HfHgCO [P3m1] by GGA-PBE → calculated bandgap energy 0.2 eV
hexagonal Pd2Ge [P-62m], +3% biaxial strain in the (10-10) plane by GGA-PBEsol → calculated bandgap energy 0.0 eV